Formula & Space group & Theory & Lowest zone-center optical phonon frequency (negative if imaginary) [cm⁻¹] \\
\hline
ZnCd3SeTe3 & Amm2 & PET-MAD-S 1.6 (machine-learned potential) & 31.86 \\
Pb3NiO4 & R-3c & MACE-MPA-0 (machine-learned potential) & -176.4 \\
Pd5P & C2/m & GGA-PBEsol & 63.47 \\
Hf2RhZn3 & P4mm & PET-MAD-S 1.6 (machine-learned potential) & 66.53 \\